First-principles data

In experiments on ZnS (zincblende, F-43m), the band gap is 3.54 eV (300 K, direct). We ran GGA-PBEsol on 15R-zinc sulfide and found that its calculated Eg is 2.1 eV. We ran GGA-PBEsol on Ti12CO3N2 in Cmm2, orthorhombic (at 10 GPa) and found that its calculated Eg is 0.0 eV. When Ti4NiAg intermetallic in P4/mmm, tetragonal is calculated with OFR2, the calculated Eg is 0.0 eV. When SiCoGe in Pnma (-2% uniaxial strain along [010]) is calculated with PBEsol+DMFT, the calculated Eg is 0.0 eV.